[r2SCAN+rVV10] gallium(II) sulfide in R-3m, No. 166, self-trapped electron polaron (remark: no self-trapped carrier was found): self-trapping energy = 0.00 eV
[DFT-r2SCAN] La-Ni-Al compound LaNi3Al9 in R32, No. 155, (10-11)-oriented surface, outermost layer Al, subsurface Ni, Al and Al and, on the other side, outermost layer La, subsurface NiAl: mean specific surface energy = 1.56 J/m2, average of the principal surface stresses (mean of both faces, tension positive) = 1.5 N/m
[DFT-HSE06] cubic barium tin oxide(110) in Pm-3m, No. 221, outermost layer half a layer of O, subsurface BaSnO, from the bulk band edges: conduction band minimum below the vacuum level = 5.0 eV; vs expt.: BaSnO3 (Pm-3m): electron affinity = 3.91 eV
[DFT-HSE06] β-trilithium phosphate in Pmn2_1, No. 31, Cu substitutional on Li (Cu_Li), site at 0 0.16 0, multiplicity 2, Wyckoff letter a: E(0/+) - E_VBM = 2.56 eV, E_CBM - E(0/+) = 5.45 eV, E(2−/0) - E_VBM = 7.41 eV, E_CBM - E(2−/0) = 0.60 eV
[r2SCAN with HSE06 band edges] rubidium terbium yttrium oxide Rb2TbYO4 in P-3m1, No. 164, Zr substitutional on Tb (Zr_Tb) (remark: further charges may be stable): 0–0 transition energy for hole capture starting from charge state 0 = 4.49 eV, Franck–Condon relaxation energy on hole trapping by the 0 charge state = 1.04 eV, mean phonon energy ħω for hole capture at q = 0 = 57 meV, HR factor S, lower limit (h⁺ capture, charge state 0) = 18.2, classical barrier for nonradiative hole capture in charge state 0 = 2.85 eV, emission peak energy for radiative hole capture in charge state 0 = 3.45 eV
[r2SCAN+rVV10 with HSE06 band edges] KF·2H2O in Pmc21, F on O's site, site 2b at 0.5 0.21 0.6: E(−/+) - E_VBM = 4.36 eV, E_CBM - E(−/+) = 2.92 eV
[r2SCAN with HSE06 band edges] calcium palladium oxide Ca2PdO4 in Pbam, No. 55, Pd vacancy (V_Pd), at the chemical potentials of the host's decomposition phases (remark: further charges may be stable): charge-state -4 formation energy (EF at the VB maximum) = 12.29 eV
[DFT-HSE06] magnesium cyanamide in R-3m, No. 166, O substitutional on N (O_N) (remark: further charges may be stable): E(−/+) - E_VBM = 3.11 eV, E_CBM - E(−/+) = 1.97 eV, E(2−/−) - E_VBM = 4.57 eV, E_CBM - E(2−/−) = 0.51 eV, E(3−/2−) - E_VBM = 5.01 eV, E_CBM - E(3−/2−) = 0.07 eV
[DFT-r2SCAN] fcc aluminum, migration of the Mg_Al–V_Al pair: three-dimensional migration energy = 0.71 eV, highest transition state energy for dopant hopping = 0.61 eV, activation energy for diffusion = 1.48 eV, vacancy formation energy (VFE) = 0.79 eV, solute–vacancy binding energy Eb (Eb > 0 for attraction) = 0.02 eV; vs expt.: Al (Fm-3m): activation energy of diffusion = 28.6 kcal/mol (for Mg)
[DFT-r2SCAN] ScCo0.25Pt0.75Si in Pnma, random alloy: mixing enthalpy ΔH_mix = 17.2 meV/atom, symmetric Margules parameter W = 0.275 eV per shared site, crystallographic density Dx = 8.05 g/cm3, departure of the cell volume from Vegard's law (positive if larger) = 0.4 %
[DFT-r2SCAN] Bi6TeO12(11-20) in R-3, No. 148, outermost layer Bi, subsurface O and O, from the bulk band edges: ionization potential = 5.2 eV
[r2SCAN+rVV10] Ta2CS2 in R-3m: energy per unit area required to peel a layer from the bulk = 25.0 meV/Å², exfoliation energy per atom = 47 meV/atom, E_exf (lower-energy stacking) = 25.2 meV/Å², monolayer DOS at EF = 0.26 per eV per atom, work function of the layer = 5.58 eV
[r2SCAN with HSE06 band edges] indium aluminum nitride In2AlN3 in Cmc2_1, No. 36, Al vacancy (V_Al) (remark: further charges may be stable): number of unpaired electrons in the +3 charge state = 0.00, number of unpaired electrons in the +2 charge state = 1, number of unpaired electrons in the +1 charge state = 0.00, number of unpaired electrons in the -1 charge state = 2, number of unpaired electrons in the -2 charge state = 1
[r2SCAN+U+rVV10] nickel perrhenate(001) in C2/m, No. 12, outermost layer O, subsurface Re: calculated surface band gap = 3.78 eV
[r2SCAN with HSE06 band edges] magnesium zinc selenide MgZn3Se4 in P-43m, No. 215, Cr substitutional on Mg (Cr_Mg): number of unpaired electrons in the +2 charge state = 2, number of unpaired electrons in the +1 charge state = 3, number of unpaired electrons in the 0 charge state = 4, number of unpaired electrons in the -1 charge state = 5
[r2SCAN with HSE06 band edges] CdZn4S5 in P3m1, N on S's site, site 1b at 1/3 2/3 0.39: E(−/0) - E_VBM = 0.23 eV, E_CBM - E(−/0) = 2.33 eV
[r2SCAN+rVV10 with HSE06 band edges] Ca6Sb2AsP in P2_1/c, No. 14, C substitutional on P (C_P): E(−/0) - E_VBM = 0.77 eV, E_CBM - E(−/0) = 0.92 eV
[DFT-HSE06] Tb3WO6(BO3) in P6_3, No. 173, W interstitial (W_i) (remark: further charges may be stable; 4f levels left out): E(2+/3+) - E_VBM = 3.33 eV, E_CBM - E(2+/3+) = 1.53 eV, E(+/2+) - E_VBM = 3.97 eV, E_CBM - E(+/2+) = 0.89 eV, E(0/+) - E_VBM = 4.40 eV, E_CBM - E(0/+) = 0.46 eV
[DFT-HSE06] Cd3BeS4 in I-42m, (110) surface, ending in CdBeS2 over S, from the bulk band edges: conduction band minimum below the vacuum level = 4.1 eV
[DFT-HSE06] perovskite yttrium scandate(100), outermost layer 2 O, subsurface YO, from the bulk band edges: ionization potential = 7.1 eV
[r2SCAN with HSE06 band edges] strontium calcium oxide Sr4CaO5 in I4/m, No. 87, Cl substitutional on O (Cl_O), 2b (0 0 0.5), allowed μi giving the lowest defect E_form (remark: further charges may be stable): formation energy (EF = Eg/2) = -0.15 eV
[r2SCAN+U] strontium calcium manganese oxide SrCaMn2O6 in Pmc2_1, No. 26, (010)-oriented surface, outermost layer 2 O, subsurface O: local moment on the manganese atoms nearest the surface = 2.33 μ_B
[DFT-HSE06] Ba5V5O14 in P-3m1, (01-11) surface, ending in Ba over O, from the bulk band edges: ionization potential = 2.4 eV
[r2SCAN with HSE06 band edges] NaPbB5O9 in P2_1/c, No. 14, Mg substitutional on Na (Mg_Na) (remark: further charges may be stable): E(0/+) - E_VBM = 4.19 eV, E_CBM - E(0/+) = 1.75 eV